Simulation summary

Within PET-MAD-S 1.6 (machine-learned potential), Ti2Al3C4 (P63/mmc) (remark: without LO-TO splitting) is found to have a highest optical phonon frequency at Γ of 903 cm⁻¹.

HfNbC2 (P4/mmm, no. 123) was studied in PET-OMat-S (machine-learned potential) (remark: without LO-TO splitting), where its highest optical phonon frequency at Γ equals 599 cm⁻¹.